Computed values

According to r2SCAN+rVV10, Ga2BiSe4 in P4/nnc has a computed smallest direct gap of 2.42 eV and a computed fundamental gap including spin–orbit effects of 1.67 eV.
At the DFT-r2SCAN level, Nb3Sb2Te5 in I-43m shows a computed smallest direct gap of 1.24 eV and a computed fundamental gap including spin–orbit effects of 0.97 eV.
At the DFT-r2SCAN level, Bi2YbO4I in P4/mmm shows a computed smallest direct gap of 0.51 eV and a computed fundamental gap including spin–orbit effects of 0.37 eV.
According to DFT-r2SCAN, Au2ZnF8 in P21/c has a computed smallest direct gap of 2.38 eV and a computed fundamental gap including spin–orbit effects of 2.22 eV.
At the r2SCAN+rVV10 level, AlPSe4 in P-42c shows a computed smallest direct gap of 2.07 eV.
At the DFT-r2SCAN level, RbScS2O8 in P-3m1 shows a computed smallest direct gap of 4.77 eV.
At the r2SCAN+U level, Mg3MnO8B2 in C2/m shows a computed smallest direct gap of 1.86 eV.
At the DFT-r2SCAN level, Ru2Ca2O7 in Ima2 shows a computed smallest direct gap of 0.50 eV.